DFT results

| compound | symmetry | case | method | remark | ionization potential [eV] |
|---|---|---|---|---|---|
| CdHg4Te5 | I-4m2 | (100) surface, 6.9 Å film | DFT (PBEsol) | - | 4.9 |
| orthorhombic barium trisulfide (BaS3) | Aea2 | (100) surface, 3.4 Å film | hybrid DFT (HSE06) | - | 4.7 |
| CsAuTeSe2 | C2/c | (001) surface, 14.5 Å film | PBEsol+D3 | - | 4.6 |
| RbAuSeS2 | C2/c | (100) surface, 12.1 Å film | rev-vdW-DF2 | doubtful: the cells may differ in a second way, such as a distortion that only some of them made, so their differences needn't come from the stated change | 5.1 |